Calculated properties

CdPb₂SeSn₂Te₄ [#38] was studied in mBEEF (remark: doubtful: it includes the strain energy of another functional's geometry), where its heat of formation equals -0.33 eV atom⁻¹.
IrRhP4 [Pc] was studied in rSCAN, where its heat of formation equals -0.76 eV atom⁻¹.
GaNbO₆Sr₂ [#87] was studied in N12 (remark: doubtful: it includes the strain energy of another functional's geometry), where its heat of formation equals -2.68 eV atom⁻¹.
Within r2SCAN+SOC, MgHfZrPd [P4mm] (remark: doubtful: it includes the strain energy of another functional's geometry) is found to have a heat of formation of -0.41 eV atom⁻¹.
Within r2SCAN, ordered Sc₀.₂₅In₀.₂₅Al₀.₅N [#166] is found to have a heat of formation of -1.13 eV atom⁻¹.
FeMoTi₂ [#123] was studied in r2SCAN, where its heat of formation equals -0.09 eV atom⁻¹.
Sn4SbP2 [R-3m] was studied in PET-OMAD-S (machine-learned potential), where its heat of formation equals -0.04 eV atom⁻¹.
Fe4Co3Pd [I4/mmm] was studied in HSE06 (remark: doubtful: it includes the strain energy of another functional's geometry), where its heat of formation equals -0.27 eV atom⁻¹.
AgCdGaSe₃ [#9] was studied in PBEsol, where its heat of formation equals -0.44 eV atom⁻¹.
AlNiSc₂ [#123] was studied in r2SCAN, where its heat of formation equals -0.50 eV atom⁻¹.
Within PBEsol, ZrTiSiGe [Pm] is found to have a heat of formation of -0.83 eV atom⁻¹.
Within LDA, CaS₄Sn₂ [#40] (remark: doubtful: it includes the strain energy of another functional's geometry) is found to have a heat of formation of -0.95 eV atom⁻¹.
Within AM05, GeMgY [#139] is found to have a heat of formation of -0.71 eV atom⁻¹.
Within r2SCAN+SOC, HfZr2Se3Te3 [Cm] (remark: doubtful: it includes the strain energy of another functional's geometry) is found to have a heat of formation of -1.29 eV atom⁻¹.
Within PBEsol, AuCu₂La [#63] is found to have a heat of formation of -0.28 eV atom⁻¹.
Cs₂F₆RbSc [#225] was studied in MS0, where its heat of formation equals -3.39 eV atom⁻¹.
Within PET-OMat-S (machine-learned potential), Cl₆KRb₂Ti [#148] is found to have a heat of formation of -2.01 eV atom⁻¹.
CsLiCu2Br4 [I222] was studied in BLYP, where its heat of formation equals -1.27 eV atom⁻¹.
Within r2SCAN, Ge₉Pd₂₅ [#147] is found to have a heat of formation of -0.45 eV atom⁻¹.
MoV [#59] was studied in PBEsol, where its heat of formation equals -0.10 eV atom⁻¹.
Ba₂CaO₆Ru [#225] was studied in vdW-DF2 (remark: not the ground state; doubtful: it includes the strain energy of another functional's geometry), where its heat of formation equals -2.61 eV atom⁻¹.
Within r2SCAN+SOC, BaMgZn₂ [#166] (remark: doubtful: it includes the strain energy of another functional's geometry) is found to have a heat of formation of -0.16 eV atom⁻¹.
Within SCAN, C₂PbSnTi₄ [#10] (remark: doubtful: it includes the strain energy of another functional's geometry) is found to have a heat of formation of -0.75 eV atom⁻¹.
CdO₁₄Pb₃Ta₄ [#166] was studied in MACE-MPA-0+D3(BJ) (machine-learned potential), where its heat of formation equals -2.47 eV atom⁻¹.